Calculated properties

## rhombohedral Cd2S2Te3Zn3 (R3m, No. 160), +2% biaxial (0001) strain at constant perpendicular cell length
DFT-HSE06 results
theoretical band gap: 1.0 eV

## La2GeCl2 (R-3m), +2.4% biaxial strain in the (0001) plane
LDA (VWN) results
theoretical band gap: 0.5 eV

## tetragonal BiErZr (P4/nmm, No. 129), pressurized to 6 GPa
DFT-HSE06 results
theoretical band gap: 0.0 eV

## monoclinic Al4As3B2N3 (Cm, No. 8)
DFT-PBEsol results
theoretical band gap: 0.0 eV

## Cr8Ir (I4/mmm), -3% uniaxial strain along [001]
DFT-PBEsol results
theoretical band gap: 0.0 eV

## orthorhombic AgScSe4Ti (Imma, No. 74)
DFT-HSE06 results
theoretical band gap: 0.4 eV

## rhombohedral Al3AuZr2 (R-3m, No. 166)
HSE12 results
theoretical band gap: 0.0 eV

## ZrTe (P-6m2)
OFR2 results
theoretical band gap: 0.0 eV

## tetragonal GeHg8 (I4/mmm, No. 139)
DFT-r2SCAN results
theoretical band gap: 0.0 eV

## trigonal AlAs3BIn (P3m1, No. 156), P3m1 ordering, 33% unlike pairs
GAM results
theoretical band gap: 0.0 eV

## Mg3ZnIn2P2N8 (P1)
r2SCAN+D3(BJ) results
theoretical band gap: 2.3 eV

## ScSCl (Pmmn)
DFT-r2SCAN results
theoretical band gap: 2.4 eV